Calculations on Ce(C5H7O2)2(H2O)4⁺ (aq) (square antiprismatic, doublet, ligand bound by 4 carbonyl O; ligand, in any protonation state: acetylacetonate) with ωB97M-V/SMD//B3LYP-D4 with no outer waters yield an intrinsic atomic orbital charge on Ce of 1.38 e, a mean intrinsic atomic orbital charge per acetylacetonate ligand of -0.48 e, a mean intrinsic atomic orbital charge per water ligand of 0.14 e, an intrinsic atomic orbital charge on the most positive H of 0.426 e and a spin population on Ce of 1.01.